DFT results

[hybrid DFT (HSE06)] ordered Cs0.75Rb0.25Te (space group Pm) (remark: doubtful: it includes the strain energy of another functional's geometry): mixing energy relative to CsTe and RbTe in the Pbam structure = 3.159 meV atom⁻¹
[hybrid DFT (HSE06)] CsRb3Te4 (space group Pm) (remark: doubtful: it includes the strain energy of another functional's geometry): mixing energy relative to CsTe and RbTe in the Pbam structure = 3.592 meV atom⁻¹
[LAK] ordered Cs0.5Rb0.5Te (space group Pmc21) (remark: doubtful: it includes the strain energy of another functional's geometry): mixing energy relative to CsTe and RbTe in the Pbam structure = 8.997 meV atom⁻¹